Computed values

A Pb dopant on a Pd site in PdAl2 (Fm-3m) (1 in 16) was studied in DFT-r2SCAN, where its ΔE_sub equals 2.61 eV.